r2SCAN, from the optical spectrum gives CaLuNi (Cmcm, no. 63) a plasma energy of the free electrons of 3.42 eV. r2SCAN+rVV10, from the optical spectrum predicts that Cs1 Ta1 Te3 (P63/mmc) has a plasma energy of the free electrons of 1.17 eV. r2SCAN+rVV10, from the optical spectrum gives BaHg$_{2}$In$_{6}$ (P4/mmm, no. 123) a plasma energy of the free electrons of 5.23 eV. r2SCAN, from the optical spectrum gives Sr$_{3}$CaPt (Pm-3m, no. 221) a plasma energy of the free electrons of 2.97 eV. r2SCAN+rVV10, from the optical spectrum gives InBi2Te (R-3m) a plasma energy of the free electrons of 8.24 eV. r2SCAN, from the optical spectrum gives Pt2Si (P-62m) a plasma energy of the free electrons of 3.97 eV. r2SCAN, from the optical spectrum gives Sc2Fe3Si5 (P4/mnc) a plasma energy of the free electrons of 1.55 eV. PBEsol, from the optical spectrum gives BaPdAl$_{3}$ (I4mm, no. 107) (wavelength: 633, thickness: 10) a plasma energy of the free electrons of 4.75 eV. r2SCAN, from the optical spectrum predicts that SrIr2As2 (I4/mmm) (wavelength: 633, thickness: 10) has a plasma energy of the free electrons of 4.37 eV. r2SCAN, from the optical spectrum predicts that Ba$_{4}$Nb$_{10}$O$_{25}$ (I-4, no. 82) has a plasma energy of the free electrons of 1.64 eV. PBEsol, from the optical spectrum predicts that BaHf$_{3}$S$_{6}$ (C2/m, no. 12) (wavelength: 633, thickness: 10) has a plasma energy of the free electrons of 3.53 eV. PBEsol, from the optical spectrum predicts that Li$_{2}$CaMg$_{2}$Tl$_{5}$ (P4/mmm, no. 123) (wavelength: 300, thickness: 10) has a plasma energy of the free electrons of 6.88 eV. r2SCAN+rVV10, from the optical spectrum predicts that BaCuGe (P6$_{3}$/mmc, no. 194) has a plasma energy of the free electrons of 4.40 eV. PBEsol, from the optical spectrum gives Li$_{2}$AlSb (F-43m, no. 216) (wavelength: 250, thickness: 10) a plasma energy of the free electrons of 4.86 eV. r2SCAN, from the optical spectrum gives IrI3F2 (C2/m) a plasma energy of the free electrons of 3.34 eV. r2SCAN, from the optical spectrum predicts that CsBrF (P4/mmm, no. 123) has a plasma energy of the free electrons of 3.41 eV. r2SCAN+rVV10, from the optical spectrum gives NaTlI (Cmcm, no. 63) a plasma energy of the free electrons of 4.32 eV. r2SCAN, from the optical spectrum predicts that Ca$_{3}$Hg$_{2}$ (P4/mbm, no. 127) has a plasma energy of the free electrons of 4.10 eV. r2SCAN, from the optical spectrum predicts that IrInSn (F-43m, no. 216) has a plasma energy of the free electrons of 7.02 eV. PBEsol, from the optical spectrum gives SnNb$_{2}$CCl$_{2}$ (P-3m1, no. 164) (wavelength: 633, thickness: 10) a plasma energy of the free electrons of 5.04 eV. r2SCAN+rVV10, from the optical spectrum predicts that MgRh6P4 (P-6m2) has a plasma energy of the free electrons of 2.70 eV. r2SCAN, from the optical spectrum predicts that CaBi (Pm-3m, no. 221) has a plasma energy of the free electrons of 6.76 eV. r2SCAN+rVV10, from the optical spectrum gives Ta$_{3}$WBC$_{3}$ (Cmcm, no. 63) (wavelength: 633, thickness: 10) a plasma energy of the free electrons of 5.60 eV. r2SCAN, from the optical spectrum predicts that Ba$_{2}$AcNb$_{7}$O$_{17}$ (P2/m, no. 10) (wavelength: 555, thickness: 200) has a plasma energy of the free electrons of 2.26 eV. PBEsol, from the optical spectrum predicts that IrPtP (F-43m, no. 216) (wavelength: 800, thickness: 10) has a plasma energy of the free electrons of 4.72 eV. r2SCAN, from the optical spectrum gives AgSnSb$_{3}$Te$_{3}$ (R3m, no. 160) (wavelength: 633, thickness: 10) a plasma energy of the free electrons of 2.39 eV. r2SCAN, from the optical spectrum gives Pd$_{3}$Po$_{2}$ (R32, no. 155) a plasma energy of the free electrons of 3.65 eV. r2SCAN+rVV10, from the optical spectrum gives InSnTe$_{2}$ (R-3m, no. 166) a plasma energy of the free electrons of 4.75 eV. r2SCAN+rVV10, from the optical spectrum predicts that palladium(III) chloride (PdCl$_{3}$) (Immm, no. 71) has a plasma energy of the free electrons of 3.63 eV. r2SCAN, from the optical spectrum predicts that TaSeS$_{2}$ (P2$_{1}$/m, no. 11) has a plasma energy of the free electrons of 5.07 eV. r2SCAN, from the optical spectrum gives Rh5Zn2In33Ga4 (P4) (wavelength: 633, thickness: 10) a plasma energy of the free electrons of 2.81 eV. r2SCAN, from the optical spectrum predicts that TiGaAl (I41/amd) has a plasma energy of the free electrons of 3.54 eV.